Simulation summary

Formula	Space group	Theory	Theoretical band gap Eg [eV]
IrP2PdZr4	Pm, monoclinic	OFR2	0.00